DFT results

Compound; Space group; System; Theory; Remark; Result; measured
Al1 Cu6 Ti3; Amm2, No. 38; -; PET-OMat-S (machine-learned potential); -; compression modulus 130 GPa; -
Cr2 Rh3 Zn1(101) surface; P4/mmm, No. 123; film 8.5 angstroms in thickness; DFT (PBEsol); -; surface energy σ 2.48 J/m^2; -
ordered In0.5Al0.5P0.75As0.25; Fmm2, No. 42; substitutional germanium impurity at the arsenic site (Ge_{As}), sublattice concentration 1/4; MACE-MPA-0 (machine-learned potential); -; substitution energy E_sub 1.20 eV; -
Co2 Ga4 Ru1 Y1(10-10) surface; R-3m, No. 166; film 4.7 angstroms in thickness; HSE12s; doubtful: it includes the strain energy of another functional's geometry; surface energy σ 0.69 J/m^2; -
B1 Ga1 P1 Sb1; P3m1, No. 156; neutral antimony on the boron site (Sb_{B}), supercell of 36 atoms; DFT (r2SCAN); -; maximum change in position of a host atom 0.521 Å; -
Ba1 Co1 O6 Pb1 U1; F-43m, No. 216; -; PBEsol+U; -; magnetic moment 0.30 μB per atom; -
Ir3RhIn4; I4/mmm; neutral In-on-Ir antisite (14-fold site), 32-atom cell, from the pure elements; hybrid DFT (HSE06); doubtful: it includes the strain energy of another functional's geometry; ΔEf 2.18 eV; -
Ni2Si; Pmmn; (010) surface, 5.6 Å film; rev-vdW-DF2; -; calculated Eg 0.00 eV; bulk Ni2Si (Pnma): band gap = 0 eV (metallic, no gap)
PtZn3; Pmmn; (100) surface, 6.5 Å film; OFR2; -; calculated Eg 0.00 eV; -
As5 I1 Te7; P1, No. 1; neutral iodine on the tellurium site (I_{Te}) (site 3 of 7), 26-atom supercell, elemental reference states; r2SCAN+D3(BJ); -; ΔEf 0.12 eV; -
PtPd2Ni5; Pmm2; neutral Ni vacancy (site 4 of 5), 32-atom cell; r2SCAN+rVV10; doubtful: the cells may be in different spin or electronic states, so their differences needn't come from the stated change; "N(E) within ~0.4 eV of EF 1.066 states/eV per atom; spin polarisation near the Fermi level -68.80 %; net spin magnetisation per cell 20.2 μ_B"; -
ordered W0.25Mo0.75Se1.5Te0.5; P-6m2, No. 187; -; rVV10; -; "calculated largest gap near EF 0.535 eV; calculated electronic gap between occupied and empty levels 0.535 eV"; -
ordered Sn0.0625Si0.9375; P3m1, No. 156; -; HSE03; -; N(E) within ~0.4 eV of EF 0.049 states/eV per atom; -
As2 Mg1 Zr2; P4/mbm, No. 127; -; hybrid DFT (HSE06); doubtful: it includes the strain energy of another functional's geometry; ΔEf -1.00 eV/atom; -
Ga3 La1 Rh1(100) surface; I4mm, No. 107; film 8.6 angstroms in thickness; hybrid DFT (HSE06); -; N(E) within ~0.2 eV of EF 0.430 states/eV per atom; -
ordered Cs0.5Rb0.5CO; Cmcm, No. 63; -; DFT (PBEsol); -; mean atomic volume 19.6 A^3/atom; -
Cu1 Ru4 Ti5(110) surface; P4/m, No. 83; film 14.4 angstroms in thickness; HISS; -; N(E) within ~0.2 eV of EF 0.444 states/eV per atom; -
Cu5 Rh1; R32, No. 155; -; DFT (r2SCAN); -; ΔEf 0.03 eV/atom; -
D022 VPt3(100) surface; I4/mmm, No. 139; film 7.7 angstroms in thickness; DFT (LDA); -; magnetic moment 0.06 μB per atom; -
TiTa2W5; I4/mmm; neutral Ti vacancy, 32-atom cell; SG4; -; N(E) within ~0.4 eV of EF 0.776 states/eV per atom; -
Bi1 Br1 Ca1 S2; C2/m, No. 12; -; DFT (PBEsol); -; lowest Γ-point phonon frequency excluding acoustic modes (imaginary reported as negative) 33.24 1/cm; -
Al1 Ba1; R-3m, No. 166; substitutional gallium impurity at the aluminum site (Ga_{Al}), sublattice concentration 1/14; hybrid DFT (HSE06); doubtful; "calculated largest gap near EF 0.306 eV; calculated electronic gap between occupied and empty levels 0.306 eV"; -
Cu1 Mn1 Zn6; P4/mmm, No. 123; substitutional iron impurity at the manganese site (Fe_{Mn}), sublattice concentration 1/4; DFT (PBEsol); doubtful: it relaxed to a cell whose proportions differ from the given one's by over 8%; substitution energy E_sub 0.00 eV; -
Al1 Ga4 In1 S5 Se1; Cm, No. 8; -; HSE06+D3; -; In2Ga4SeS5–Al2Ga4SeS5 mixing energy (Cm endmembers as reference) -1.240 meV/atom; -
Pt1 S2 Se2 V1; C2/m, No. 12; atomically thin sheet, 2 layers thick; HSE06+D3(BJ); -; maximum site-projected spin moment 1.350 μ_B; -
Al1 O6 Ta1 Ti1; P4_2nm, No. 102; neutral aluminum-site vacancy (V_{Al}), 36-atom supercell, elemental reference states; DFT (r2SCAN); -; ΔEf 13.29 eV; -
ordered Ca2NBr0.5I0.5; R-3m, No. 166; -; DFT (PBEsol); -; ΔEf -1.44 eV/atom; -
SrCo4RhP2; Immm; -; DFT (r2SCAN); -; compression modulus 146 GPa; -
TaTe4; P4/mcc; -; optB86b-vdW; -; ΔEf -0.24 eV/atom; -
V3Cr4; R3m; -; DFT (r2SCAN); -; mean atomic volume 12.0 A^3/atom; -
cinnabar-type cadmium(II) telluride; -; -; DFT (PBEsol); -; "a-axis length 4.519 Å; lattice constant c 10.28 Å"; -
Br6 Cs2 Mn1 Sr1(10-10) surface; P-3m1, No. 164; film 13.3 angstroms in thickness; PBEsol+DMFT; -; "largest screened d-shell local moment in the paramagnetic phase 4.878 μ_B; max. instantaneous d moment 4.890 μ_B"; -